First-principles data

YZn$_5$ in P6$_3$/mmc, no. 194 was studied in DFT (r2SCAN), where its Y 4d partial density of states at the Fermi level per eV per Y atom equals 0.74 and its Zn 3d partial density of states at the Fermi level per eV per Zn atom equals 0.006.